Computed values

compound & symmetry & case & method & remark & result & expt. \\
\hline
tetragonal beryllium telluride & P4$_{2}$/mnm, #136 & - & r2SCAN & - & shear modulus 26 GPa; Young's modulus 68 GPa & - \\
tetragonal MgAl$_{2}$Se$_{4}$ & I$\bar{4}$, #82 & - & DD-r2SCANH with spin-orbit coupling & - & excess of the least direct gap over the band gap by DD-r2SCANH 0.02 eV & - \\
triclinic SrCaCr(PO$_{4}$)$_{2}$ & P$\bar{1}$, #2 & - & r2SCAN+U & - & calculated band gap 3.2 eV & - \\
cubic Ni$_{2}$In$_{2}$O$_{7}$ & Fd$\bar{3}$m, #227 & temperature: 900, bands: hse06, carriers: electrons, doping: 19 & perturbation theory (r2SCAN+U) & - & electronic permittivity, as AMSET was given it 10.1 & - \\
(101)-oriented tetragonal disilicon carbide surface & P4$_{3}$2$_{1}$2, #96 & - & r2SCAN & - & ionization potential 5.4 eV & - \\
rhombohedral Li$_{6}$TaTe$_{3}$SeI$_{3}$ & R3, #146 & - & r2SCAN & - & magnetic moment 0.0 μB/atom & - \\
GeS2 & I-42d & - & HSE06 & - & calculated band gap 3.7 eV & GeS2 (phase not stated): band gap 3.4 eV \\
Ti6SnTe & Pm-3 & - & r2SCAN+rVV10 & - & volume 18 Å³/atom & - \\
orthorhombic nickel(IV) oxide & Pnnm, #58 & - & r2SCAN+U & - & formation energy -0.8 eV/atom & - \\
orthorhombic Y$_{2}$Ti$_{3}$O$_{9}$ & P2$_{1}$2$_{1}$2$_{1}$, #19 & - & r2SCAN & - & formation energy -3.5 eV/atom & - \\
Na2Ag4PbBr4Cl4 & I4/mmm & - & HSE06 & - & calculated band gap 2.5 eV & - \\
trigonal GaGeP & P3m1, #156 & - & r2SCAN & - & bulk modulus 81 GPa & - \\
PbBiMnO4 & P21/c & temperature: 300 & Boltzmann equation in r2SCAN+U & without scattering by spins & mean lattice thermal conductivity in r2SCAN+U at 300 K 1.10 W/(m K); lattice thermal conductivity in its worst direction at 300 K by the Boltzmann equation in r2SCAN+U 0.81 W/(m K); ratio of the best direction's lattice thermal conductivity to the worst's at 300 K by the Boltzmann equation in r2SCAN+U 1.98 & - \\
MgIrSbS3 & P21 & (001) surface & r2SCAN+rVV10 & - & ionization potential 5.1 eV & - \\
orthorhombic Ca$_{3}$YSi$_{4}$ & Pmm2, #25 & - & r2SCAN & the magnetic order is undecided & largest atomic moment 0.13 μB; magnetisation 0.05 T; size of the spin polarisation at Fermi level 13 % & - \\
LuRh2In & Fm-3m & - & r2SCAN & - & calculated band gap 0.0 eV & - \\